{"compound": "MoO(CH3) adsorbed on the Mo (110) facet", "method": "rev-vdW-DF2", "shortest bond from adsorbate Mo to surface Mo [Å]": 2.41, "shortest bond from adsorbate C to surface Mo [Å]": 2.48, "shortest bond from adsorbate H to surface Mo [Å]": 2.11, "shortest bond from adsorbate O to surface Mo [Å]": 2.10, "Mo-C bond length within the adsorbate [Å]": 2.16, "longest C-H bond length within the adsorbate [Å]": 1.15}
{"compound": "MoO2Cl2 on clean β-Mo2N(001)", "system": "not dissociated, surface concentration 0.69E14 cm-2", "method": "r2SCAN+rVV10", "remark": "the surface is metastable, as it has a lower form", "shortest bond from adsorbate Mo to surface Mo [Å]": 2.87, "shortest bond from adsorbate Cl to surface Mo [Å]": 2.47, "shortest bond from adsorbate O to surface Mo [Å]": 1.97, "largest change in Mo-Cl bond length on adsorption [Å]": 0.272, "largest change in Mo-O bond length on adsorption [Å]": 0.166}
{"compound": "adsorbed MoF3 on Si-terminated Mo3Si(110)", "method": "rev-vdW-DF2", "shortest bond from adsorbate Mo to surface Mo [Å]": 2.45, "shortest bond from adsorbate Mo to surface Si [Å]": 2.56, "shortest bond from adsorbate F to surface Si [Å]": 1.74, "longest Mo-F bond length within the adsorbate [Å]": 2.24}
{"compound": "MoF4 adsorbed on Si-terminated Mo5Si3(110)", "method": "rev-vdW-DF2", "shortest bond from adsorbate Mo to surface Mo [Å]": 2.39, "shortest bond from adsorbate Mo to surface Si [Å]": 2.70, "shortest bond from adsorbate F to surface Si [Å]": 1.73, "shortest bond from adsorbate F to surface Mo [Å]": 2.16, "longest Mo-F bond length within the adsorbate [Å]": 2.26}